Simulation summary

formula  space group  case  method  remark  energy of substitution [eV]
MnPd₆In  #123  substitutional Pb on the In site, 1 in 4  r2SCAN+rVV10  -  0.72
Zr₅Ge₃  #69  substitutional Si on the Ge site (9-fold site), 1 in 12  r2SCAN  -  -0.12
B1 InAs  -  substitutional Ta on the In site, 1 in 16  r2SCAN+D3(BJ)+SOC  doubtful: it includes the strain energy of another functional's geometry  -0.06
Y₃Au₇Ga₄  #2  substitutional Hg on the Ga site (5-fold site), 1 in 8  PBEsol  -  0.87
GaAlNSb  #9  substitutional As on the N site, 1 in 8  LDA  doubtful: it includes the strain energy of another functional's geometry  1.23
L12 Ni₃Ge  -  substitutional Nb on the Ni site, 1 in 24  GAM  -  1.13
Hf₃AlN  #63  substitutional B on the N site, 1 in 6  r2SCAN  doubtful  2.77
Zr3O  P6322  Re substituting for Zr, 1 in 18  LDA  doubtful: it includes the strain energy of another functional's geometry  2.04
SnHgS₂  #164  substitutional Ge on the Sn site, 1 in 9  r2SCAN  -  0.84
HfTaS3Se  -  Nb substituting for Ta in a sheet, 1 in 6  r2SCAN  -  -0.19
beta-PbO  Pbcm  Re substituting for Pb, 1 in 16  PET-OMat-S (machine-learned potential)  doubtful: it includes the strain energy of another functional's geometry  2.22
TiTa₂VC₃  #160  substitutional B on the C site (next to 3 Ta and 3 V), 1 in 12  PET-OMat-S (machine-learned potential)  -  0.41
Sc₄Ir₃  #166  substitutional La on the Sc site (7-fold site), 1 in 16  PBEsol  -  1.20
Ba2Sr3InGa5  P-6m2  Pb substituting for Ga (3-fold site), 1 in 20  vdW-DF3-opt2  doubtful: it includes the strain energy of another functional's geometry  0.13
CeNiAs  #187  substitutional Si on the As site, 1 in 8  TM  doubtful: it includes the strain energy of another functional's geometry  0.83
YCu2BiO2Se2  P4mm  Zr substituting for Y, 1 in 4  r2SCAN  -  2.27
LaPtAs  #187  substitutional Hf on the La site, 1 in 12  r2SCAN  -  2.28
GaB2P2Sb  P3m1  As substituting for P (next to 3 B and 1 Ga), 1 in 8  PBEsol  -  0.07
Nb₃S₅  #1  substitutional Ti on the Nb site (site 3 of 6), 1 in 12  HSE06  -  -0.05
Nb₂Ni₂GeSi  #99  substitutional Ta on the Nb site (next to 4 Ge, 4 Nb, 4 Ni and 1 Si), 1 in 8  optB88-vdW  -  0.23
La₂Pd₄InAl₃  #21  substitutional Zn on the Al site (5-fold site), 1 in 9  r2SCAN  -  0.58
half-Heusler MgNiSb  -  substitutional Ag on the Mg site, 1 in 8  r2SCAN  -  1.39
O1-NiO2  P-3m1  In substituting for Ni, 1 in 9  rVV10  -  0.67
PtPd₆Au  #123  substitutional Ir on the Pt site, 1 in 4  r2SCAN+rVV10  -  0.57
Y₃NbRu₄  #123  substitutional Ir on the Ru site (8-fold site), 1 in 16  GAM  doubtful: it includes the strain energy of another functional's geometry  -0.94
HfSn3S4Se4  P1  Br substituting for S (site 1 of 3), 1 in 12  rVV10  -  -0.73
CsAlTe₂  #5  substitutional I on the Te site (4-fold site), 1 in 16  r2SCAN  doubtful: it includes the strain energy of another functional's geometry  0.70
CuGa2AsSe2  I-4m2  Sn substituting for As, 1 in 9  N12  -  1.67
In2Ga2S3Te  P3m1  I substituting for S (site 1 of 3), 1 in 12  MACE-MPA-0+D3(BJ) (machine-learned potential)  -  0.37
Sr₃Ni₄Cu₄  #121  substitutional Cd on the Cu site, 1 in 12  PBEsol  -  -0.33
Mg₅Pt₆Al  #71  substitutional Fe on the Pt site (13-fold site), 1 in 12  rMS-RPBEl  doubtful: it includes the strain energy of another functional's geometry  2.14
Pd₇Cu₄Ga  #164  substitutional Ag on the Pd site (next to 6 Cu and 8 Pd), 1 in 21  PET-OMat-S (machine-learned potential)  -  0.08